## InGaZnO4 (amorphous, quench rate = 270 K/ps), mean spectrum of 64 random O atoms, no defects, spectrum broadened by 1 eV and calibrated in energy to the experimental ZnO peak
r2SCAN with half a core hole results
remark: such values missed their lab check; a learned potential made the glass
oxygen K-edge photoabsorption onset (defined by σ reaching 0.25 Mb): 531.82 eV
O K-edge XAS intensity-weighted average energy (IWAE, 528–548 eV): 538.77 eV
energy of the sole O K-edge XANES peak: 535.2 eV